First-principles data

crystal & space group & functional & result \\
\hline
La3NbO7 & C2221 & DFT-r2SCAN & electric field gradient V$_{zz}$ at Nb 9.99 ×10²¹ V/m²; Nb-site field-gradient asymmetry parameter 0.42; modulus of the niobium nuclear quadrupole coupling e²Qq/h 77.3 MHz; highest-frequency Nb NQR line 12.7 MHz \\
Cs$_2$LiVCl$_6$ & P$\bar{3}$m1 & r2SCAN+U+rVV10 & electric field gradient V$_{zz}$ at Cl 8.53 ×10²¹ V/m²; Cl-site field-gradient asymmetry parameter 0.46; modulus of the chlorine nuclear quadrupole coupling e²Qq/h 16.9 MHz; highest-frequency Cl NQR line 8.72 MHz \\
CuCr$_2$Te$_4$ & Fd$\bar{3}$m & r2SCAN+rVV10 & electric field gradient V$_{zz}$ at Cu 0.00 ×10²¹ V/m²; electric field gradient V$_{zz}$ at Cr 0.00 ×10²¹ V/m²; electric field gradient V$_{zz}$ at Te 0.67 ×10²¹ V/m²; Te-site field-gradient asymmetry parameter 0.00 \\
Sr$_4$InGa$_2$ & R$\bar{3}$m & DFT-r2SCAN & electric field gradient V$_{zz}$ at In -0.66 ×10²¹ V/m²; In-site field-gradient asymmetry parameter 0.00; modulus of the indium nuclear quadrupole coupling e²Qq/h 12.4 MHz; highest-frequency In NQR line 2.07 MHz; electric field gradient V$_{zz}$ at Ga -0.77 ×10²¹ V/m²; Ga-site field-gradient asymmetry parameter 0.00 \\
SrNiRhSn$_2$ & P4/nmm & DFT-r2SCAN & electric field gradient V$_{zz}$ at Sr -0.25 ×10²¹ V/m²; Sr-site field-gradient asymmetry parameter 0.00; modulus of the strontium nuclear quadrupole coupling e²Qq/h 1.84 MHz; highest-frequency Sr NQR line 0.306 MHz; electric field gradient V$_{zz}$ at Ni -2.71 ×10²¹ V/m²; Ni-site field-gradient asymmetry parameter 0.00 \\
CoIn$_6$Bi$_2$ & P$\bar{6}$2m & r2SCAN+rVV10 & electric field gradient V$_{zz}$ at Bi 4.73 ×10²¹ V/m²; Bi-site field-gradient asymmetry parameter 0.68; modulus of the bismuth nuclear quadrupole coupling e²Qq/h 48.3 MHz; highest-frequency Bi NQR line 7.73 MHz \\
ZrS$_2$IBr & P$\bar{1}$ & r2SCAN+rVV10 & electric field gradient V$_{zz}$ at Zr 1.56 ×10²¹ V/m²; Zr-site field-gradient asymmetry parameter 0.83; modulus of the zirconium nuclear quadrupole coupling e²Qq/h 6.65 MHz; highest-frequency Zr NQR line 1.81 MHz; electric field gradient V$_{zz}$ at I -27.4 ×10²¹ V/m²; I-site field-gradient asymmetry parameter 0.61 \\
C$_{10}$H$_{10}$K$_2$O$_8$S$_2$ & P2$_1$/c & r2SCAN+rVV10 & electric field gradient V$_{zz}$ at K -1.42 ×10²¹ V/m²; K-site field-gradient asymmetry parameter 0.87; modulus of the potassium nuclear quadrupole coupling e²Qq/h 2.06 MHz; highest-frequency K NQR line 1.15 MHz; electric field gradient V$_{zz}$ at S -1.30 ×10²¹ V/m²; S-site field-gradient asymmetry parameter 0.30 \\